crystal; space group; system; functional; remark; result
ordered Hf0.5Zr0.5Ni2; F-43m, no. 216; neutral Zr-site vacancy, supercell size: 24 atoms, reference: pure elements; TM; doubtful: it includes the strain energy of another functional's geometry; E_f 1.49 eV
IrPt2Al3; I4/mmm, no. 139; neutral Al-site vacancy (next to 4 Al, 4 Ir and 4 Pt), supercell size: 24 atoms; hybrid DFT (HSE06); doubtful; density of states N(E) averaged over approximately EF ± 0.4 eV 0.185 states/eV per atom
chalcopyrite copper aluminium ditelluride; -; Al-site Be, on 1 of 8 sublattice sites; DFT (LDA); doubtful: it includes the strain energy of another functional's geometry; substitution energy 0.53 eV
ScCu9Al2; C2/m, no. 12; neutral Cu-site vacancy (6-fold site), supercell size: 36 atoms; DFT-PBEsol; -; density of states N(E) averaged over approximately EF ± 0.4 eV 0.443 states/eV per atom
Hf2W2C3Si; P63/mmc, no. 194; -; DFT-PBEsol; -; formation energy per atom -0.38 eV atom⁻¹
SrMgPd4Sn2; R-3m; -; DFT-PBEsol; -; "stiffness matrix element C33 77.90 GPa; stiffness matrix element C44 29.50 GPa; Poisson's ratio (Voigt–Reuss–Hill average) 0.320; longitudinal wave velocity of the polycrystalline aggregate 3.852 km s⁻¹; shear sound speed (polycrystalline) 1.982 km s⁻¹; θD from the mean sound velocity 245.2 K"
Hf3Te2; I4/mmm, no. 139; Te-site B, 10% B doping; r2SCAN+rVV10; -; "lattice constant a 3.655 Å; unit cell dimension c 18.19 Å; average distance from the dopant site to its 5 nearest neighbors 2.377 Å; per-atom volume change ΔV/V0 -1.920 %"
BeCN2; I-42d, no. 122; -; HISS; -; "theoretical largest energy gap near the Fermi level 6.471 eV; theoretical HOMO-LUMO energy gap ΔEHL 6.471 eV"